Computed values

Task: estimate the PBE+D3 result for BiAsF₁₀ (P4/m) (remark: doubtful: it includes the strain energy of another functional's geometry).
Answer: enthalpy of mixing ΔH_mix from the I4/m end members BiF₅ and AsF₅ 30.93 meV per atom